PdY2Zn (space group Amm2, no. 38)
functional: r2SCAN
compression modulus: 74 GPa

HgTe (space group F-43m, no. 216)
functional: r2SCAN+rVV10
elongation of the Wulff shape: 1
Wulff shape flatness: 1
percentage area of the main crystallographic form in the equilibrium habit: 53 %
weighted surface energy γ̄ (Wulff shape): 0.25 J m⁻²
E_f of a 5 nm nanoparticle: -0.091 eV/atom
degree of sphericity of the equilibrium crystal habit: 0.93

HfIrGa (space group P-62m)
functional: PBEsol
E_f: -0.8 eV/atom

HgMg2Se3 (space group Cc, no. 9)
functional: r2SCAN
high-frequency dielectric constant ε_∞ (r2SCAN): 5.62

Ba24O60SbSc23 (space group Pm, no. 6)
functional: HSE06
calculated energy gap: 3.0 eV

NiCu6 (space group R-3m)
functional: RPBE
remark: relaxed again to a volume 8% larger than its try's
adsorption energy of atomic hydrogen at the GGA-RPBE level: -0.29 eV

Cd2Se3Zn (space group Imm2, no. 44), neutral vacancy on the zinc sublattice (V_Zn)
functional: r2SCAN
net moment change per monovacancy (ΔM_vac): 0.79 Bohr magnetons

Pt3Sc2Ti (space group Immm, no. 71), (114) surface plane
functional: PBEsol
surface energy per unit area: 1.7 J m⁻²